Calculated properties

Within r²SCAN on r²SCAN+rVV10 geometries, a C atom (bonded to 2 C and 2 Co) of intact adsorbed dicobalt hexacarbonyl tert-butylacetylene on fluorinated monoclinic HfO2(-111), with 18.3 F per nm² (coverage 0.76 per nm²) (remark: the surface is metastable, as it has a lower form; a bond of the surface opens) is found to have a Q_Bader of C (ground state) of -0.22 e.